{"formula": "adsorbate-free Ru (0001) facet", "case": "C atom (in C4H10NSi; bonded to 3 H and C) of reacted SiH3(NEt2) (split into C4H10NSi (on Ru) and 3 × H (on Ru)), surface coverage 0.99 nm⁻²", "xc": "r2SCAN ΔSCF on r2SCAN+rVV10 geometries", "remark": "its lab check passed, but had no case like this; other products may be lower; the hole is probably overscreened in this small cell; a charge-transfer final state, so the main line may lie higher", "C 1s core-level binding energy relative to EF (calibrated against one experimental peak) [eV]": 285.07}
{"formula": "OH-terminated amorphous Al2O3 (7.2 OH nm⁻²)", "case": "C atom (in a molecule with no bond to the surface; bonded to 2 O and C) of intact adsorbed CF3COOH, surface coverage 0.90 nm⁻²", "xc": "PBEsol ΔSCF on r2SCAN+rVV10 geometries", "remark": "its lab check passed, but had no case like this; one small patch, and a learned potential made the glass; the surface is metastable, as it has a lower form; at best metastable, as a reacted form is lower; less sure, as electrons probably drifted into a level that the hole pulls down", "C 1s core-electron binding energy (CEBE) from the adsorbate-free substrate's vacuum level on a scale anchored to one measured line [eV]": 294.41}
{"formula": "OH-terminated amorphous InGaZnO4 (6.9 OH nm⁻²)", "case": "C atom (in C4H10Al; bonded to 2 H, C and Al; C-C 1.54 Å, C-Al 2.01 Å) of reacted AlEt3 (split into C4H10Al (on O) and C2H5 (on Ga)), surface coverage 0.86 nm⁻²", "xc": "r2SCAN ΔSCF on r2SCAN+rVV10 geometries", "remark": "its lab check passed, but had no case like this; one small patch, and a learned potential made the glass; the surface is metastable, as it has a lower form; other products may be lower", "C 1s core-electron binding energy (CEBE) from the adsorbate-free substrate's vacuum level on a scale anchored to one measured line [eV]": 288.38}
{"formula": "gaseous pentakis(dimethylamido)tantalum (Ta(NMe2)5)", "case": "C atom (bonded to 3 H and N; one of 10 alike), isolated molecule", "xc": "PBEsol ΔSCF on r2SCAN+rVV10 geometries", "remark": "its lab check passed, but lacked some of these elements", "EB(C 1s) (E_vac = 0, calibrated to one experimental line) [eV]": 290.62, "carbon 1s core-electron binding energy shift (ΔCEBE) from C bonded to 4 H in gaseous CH4 [eV]": -0.22}
{"formula": "bare, unpassivated (100) TiN", "case": "C atom (bonded to 3 H and O) of intact adsorbed SiMe3(OMe), surface coverage 0.86 nm⁻²", "xc": "r2SCAN ΔSCF on r2SCAN+rVV10 geometries", "remark": "its lab check passed, but had no case like this; the hole is probably overscreened in this small cell", "C 1s core-level binding energy relative to EF (calibrated against one experimental peak) [eV]": 287.79}
{"formula": "dehydrated a-SiO2 (strained, exposed Si sites, 1.4 free OH nm⁻²)", "case": "C atom (bonded to 3 H and C) of intact adsorbed BuPO3H2, surface coverage 0.69 nm⁻²", "xc": "PBEsol ΔSCF on r2SCAN+rVV10 geometries", "remark": "its lab check passed, but had no case like this; one small patch, and a learned potential made the glass; the surface is metastable, as it has a lower form; at best metastable, as a reacted form is lower", "C 1s core-electron binding energy (CEBE) from the adsorbate-free substrate's vacuum level on a scale anchored to one measured line [eV]": 290.81}
{"formula": "Ir(111) surface with a 1/4 ML (2×2) oxygen overlayer in fcc hollow sites", "case": "C atom (bonded to O and Mo, and to O of the surface) of intact adsorbed Mo(CO)6, surface coverage 0.98 nm⁻²", "xc": "PBEsol ΔSCF on r2SCAN+rVV10 geometries", "remark": "its lab check passed, but had no case like this; partly dissociated, with a bond stretched by over 18%; at best metastable, as a reacted form is lower; a bond of the surface opens", "C 1s core-level binding energy relative to EF (calibrated against one experimental peak) [eV]": 286.83}
{"formula": "bare (-111) surface of monoclinic HfO2", "case": "C atom (in C5HF6O2; bonded to H and 2 C) of reacted hexafluoroacetylacetone (enol) (split into C5HF6O2 (on Hf) and H (on O)), surface coverage 0.76 nm⁻²", "xc": "HSE06 ΔSCF on r2SCAN+rVV10 geometries", "remark": "its lab check passed, but had no case like this; other products may be lower", "C 1s core-electron binding energy (CEBE) from the adsorbate-free substrate's vacuum level on a scale anchored to one measured line [eV]": 290.36}
{"formula": "bare Si(100), with buckled dimers (p(2×2))", "case": "C atom (bonded to 3 H and C) of intact adsorbed Pt(MeCp)Me3, coverage 0.85 per nm²", "xc": "HSE06 ΔSCF on r2SCAN+rVV10 geometries", "remark": "its lab check passed, but had no case like this; partly dissociated, with a bond stretched by over 18%; at best metastable, as a reacted form is lower", "C 1s core-electron binding energy (CEBE) from the adsorbate-free substrate's vacuum level on a scale anchored to one measured line [eV]": 290.15}
{"formula": "bare C54-TiSi2(001)", "case": "C atom (in C2H6NSn; bonded to 3 H and N) of reacted Sn(NMe2)4 (split into C2H6NSn (on Si and Ti), 2 × C2H6N (on Ti) and C2H6N (on Si)), coverage 0.64 per nm²", "xc": "r2SCAN ΔSCF on r2SCAN+rVV10 geometries", "remark": "its lab check passed, but had no case like this; the thin slab distorts; the surface is metastable, as it has a lower form; other products may be lower; the hole is probably overscreened in this small cell; a charge-transfer final state, so the main line may lie higher", "C 1s core-level binding energy relative to EF (calibrated against one experimental peak) [eV]": 286.01}
{"formula": "adsorbate-free W (110) facet", "case": "C atom (in C2H6N; bonded to 3 H and N; one of 2 alike) of the adsorbed product of the step SiMe3(NMe2) → SiMe3* + NMe2*, surface coverage 0.88 nm⁻²", "xc": "PBEsol ΔSCF on r2SCAN+rVV10 geometries", "remark": "its lab check passed, but had no case like this; the product may have lower forms", "C 1s core-level binding energy relative to EF (calibrated against one experimental peak) [eV]": 285.27}
{"formula": "bare AlN(10-10)", "case": "C atom (bonded to 3 H and Si; C-Si 1.87 Å) of intact adsorbed SiMe2(NMe2)2, coverage 1.08 per nm²", "xc": "r2SCAN ΔSCF on r2SCAN+rVV10 geometries", "remark": "its lab check passed, but had no case like this; at best metastable, as a reacted form is lower", "C 1s core-electron binding energy (CEBE) from the adsorbate-free substrate's vacuum level on a scale anchored to one measured line [eV]": 290.81}